Compound; Space group; Case; Theory; Remark; Result
ordered GaTe0.5Se0.25S0.25; No. 156; -; DFT (LDA); without LO-TO splitting; highest optical phonon frequency at Γ 305 cm-1
ordered Hf0.5Zr0.5VSi2; No. 25; external pressure of 10 GPa; LAK; -; DOS within ~0.2 eV of E_F 0.400 states/eV per atom
SrZrSi2; Amm2; +0.5% biaxial strain in the (001) plane; DFT-PBE; -; "total DOS at the Fermi energy 0.523 states/eV per atom; average v_F 3.921 10⁵ m/s"
Ni3Cu3Sn2; No. 25; -; MACE-MPA-0 (machine-learned potential); -; "polycrystalline shear modulus in the Voigt-Reuss-Hill approximation 47.14 GPa; Young's modulus (Voigt–Reuss–Hill average) 126.3 GPa; Hill-averaged Poisson ratio 0.340; polycrystalline longitudinal sound velocity 4.593 km s⁻¹; transverse sound velocity v_t of the polycrystalline aggregate 2.262 km s⁻¹; Debye temperature from elastic constants 316.7 K"
siderite (iron carbonate); -; -; LAK; -; net spin moment 0.8 Bohr magnetons per atom
LiAgS2; Pnnm; -; optB88-vdW; -; electron effective mass 0.49 m_0
ZrPtS4; No. 10; -; PBE+D3(BJ); -; average volume per atom 20 Å^3/atom
Sc6InN7; No. 71; -; DFT (LDA); -; longest Sc bond length in the first coordination shell 2.247 Å